hafnium tantalum bismuth arsenide Hf3TaBi2As2 in P3m1, #156, at the lattice parameters of Hf3ZrBi2As2 / optB88-vdW / near-Fermi-level density of states (DOS, window half-width ≈ 0.2 eV): 0.393 states/eV per atom
Mn2Ni4PtPd in Pmmm, +2.25% biaxial strain in the (001) plane / MS-PBEl / magnetization M: 1.4 μ_B/atom
ZrHfSeO5 in Pm, #6 / optPBE-vdW / E_f: -2.5 eV/atom
Re3Fe intermetallic in P6_3/mmc, #194, at the lattice parameters of Mn3Fe / HSE06 / calculated E_g: 0.0 eV